Simulation summary

We ran r2SCAN on Li2NpMo2O10 (space group P-1) and found that its average electron effective mass is 5.20 mₑ.

We ran r2SCAN on Ba<sub>3</sub>O<sub>13</sub>V<sub>4</sub> (space group C2/c, #15) and found that its average electron effective mass is 31.00 mₑ.

We ran r2SCAN on Ba<sub>2</sub>BiDyO<sub>6</sub> (space group Fm-3m, #225) and found that its average electron effective mass is 0.44 mₑ.

When Ba<sub>6</sub>Ni<sub>5</sub>O<sub>15</sub> (space group R32, #155) is calculated with r2SCAN+U, the average electron effective mass is 4.90 mₑ.

We ran r2SCAN+rVV10 on C<sub>16</sub>H<sub>20</sub>Co<sub>3</sub>N<sub>14</sub>O<sub>12</sub> (space group P-1, #2) and found that its average electron effective mass is 17.00 mₑ.

We ran r2SCAN+rVV10 on C<sub>6</sub>H<sub>4</sub>BrNO<sub>2</sub> (space group P2<sub>1</sub>/c, #14) and found that its average electron effective mass is 9.00 mₑ.

We ran r2SCAN on PrBiO2Cl2 (space group P4mm) and found that its average electron effective mass is 0.35 mₑ.

When Bi<sub>2</sub>Na<sub>3</sub>S<sub>6</sub>Tb (space group C2/m, #12) is calculated with r2SCAN, the average electron effective mass is 0.63 mₑ.

We ran r2SCAN on Cu<sub>2</sub>Se<sub>2</sub>SiTe<sub>2</sub>Zn (space group Fmm2, #42) and found that its average electron effective mass is 0.25 mₑ.

When Gd3YO6 (space group R-3) is calculated with r2SCAN, the average electron effective mass is 0.65 mₑ.

We ran r2SCAN on CsKO<sub>3</sub>Pb (space group C2/c, #15) and found that its average electron effective mass is 0.55 mₑ.

We ran r2SCAN+rVV10 on AsCl<sub>6</sub>Cu<sub>2</sub>Tl (space group R-3, #148) and found that its average electron effective mass is 0.67 mₑ.

When O<sub>5</sub>SrTiV (space group C2/c, #15) is calculated with r2SCAN+U, the average electron effective mass is 1.30 mₑ.

When F<sub>5</sub>IN<sub>2</sub>O<sub>4</sub> (space group P-1, #2) is calculated with r2SCAN+rVV10, the average electron effective mass is 5.40 mₑ.

When vanadyl difluoride (space group P2, #3) is calculated with r2SCAN+U, the average electron effective mass is 3.30 mₑ.

We ran r2SCAN+rVV10 on C<sub>7</sub>H<sub>13</sub>BF<sub>3</sub>N (space group P2<sub>1</sub>/m, #11) and found that its average electron effective mass is 0.89 mₑ.

We ran r2SCAN+rVV10 on (H<sub>3</sub>O)<sub>2</sub>SiF<sub>6</sub>·2H<sub>2</sub>O (space group P2<sub>1</sub>/c, #14) and found that its average electron effective mass is 0.56 mₑ.

When C<sub>8</sub>H<sub>9</sub>N<sub>3</sub>O<sub>3</sub> (space group P2<sub>1</sub>, #4) is calculated with r2SCAN+rVV10, the average electron effective mass is 11.00 mₑ.

We ran r2SCAN+rVV10 on the strontium cerium hafnium arsenide Sr2CeHfAs4 (space group P2/m, no. 10) and found that its average electron effective mass is 0.56 mₑ.

When Ag<sub>2</sub>Cs<sub>3</sub>H<sub>6</sub>K (space group P-3m1, #164) is calculated with r2SCAN+rVV10, the average electron effective mass is 2.00 mₑ.

We ran r2SCAN on O<sub>24</sub>Pb<sub>8</sub>Ti<sub>3</sub>Zr<sub>5</sub> (space group Pm, #6) and found that its average electron effective mass is 4.00 mₑ.

When Bi<sub>5</sub>Co<sub>5</sub>Nb<sub>4</sub> (space group I-4, #82) is calculated with r2SCAN, the average electron effective mass is 1.90 mₑ.

We ran r2SCAN+rVV10 on Cl<sub>8</sub>Ga<sub>2</sub>RbTl (space group R-3, #148) and found that its average electron effective mass is 0.90 mₑ.

We ran r2SCAN on β-barium hexafluorozirconate and found that its average electron effective mass is 9.90 mₑ.